First-principles data

We ran rev-vdW-DF2//r²SCAN+rVV10 on the reaction O-Hf(OiPr)3* → O-Hf(OH)(OiPr)2* + MeCH=CH2 (alkene elimination; following O-H* + Hf(OiPr)4 → O-Hf(OiPr)3* + iPrOH; the grafted Hf is bonded to one O and one OH of the surface) on (101) face of α-cristobalite (SiO2) bearing 4.9 single silanols (≡Si–OH) per square nanometre (lateral cell size 1.63 nm²) (remark: not checked against measurements) and found that its reaction barrier is 1.52 eV and its reverse barrier height measured from the adsorbed product state is 0.99 eV.
When the reaction Co(CO)3(NO) → Co(CO)2(NO)* + CO (neutral ligand's displacement) on hydroxylated (-111) surface of monoclinic HfO2, bearing 2.3 terminal and 2.3 bridging OH groups per square nanometre (lateral cell area of 1.31 nm²) is calculated with rev-vdW-DF2//r²SCAN+rVV10 (remark: not checked against measurements; a higher saddle may lie on the way; a more strongly bound state lies off this path), the activation barrier from the adsorbed state is 1.00 eV and the ΔE‡_overall, largest rise from any state to a subsequent one, desorption step included is 1.07 eV.
When the etch step (*Ge)(*GeH)Ge(OH)2 + H2O(g) → (*Ge)Ge(OH)3 + *GeH2 (H2O breaking the Ge-Ge chain bond; once the site has reacted with 1 H2O) on H/Ge(110) at a coverage of one H on every top-layer Ge atom (1.36 nm² slab model) is calculated with RPBE//r²SCAN+rVV10 (remark: r2SCAN+rVV10 missed its lab check on barriers), the energy barrier from the adsorbed reactants to the transition state is 1.95 eV, the TS energy relative to isolated reactants is 1.78 eV and the back-reaction barrier is 0.67 eV.
When the reaction Si-Si + CH3OH → Si-OCH3 + H-Si of one molecule with one Si-Si bond in hydrogenated amorphous silicon, with 10% H (modelled as H12Si108) (mean over 3 typical bonds) is calculated with r²SCAN on r²SCAN+rVV10 geometries (remark: barely checked against measurements; a learned potential made the glass; probably about 0.2 eV too low, to judge by coupled cluster on molecules; many such bonds gave no path; at some sites the attacked bond doesn't fully break; at some sites a higher saddle may lie on the way), the reaction barrier measured from the molecule's most stable state beside the bond is 2.59 eV.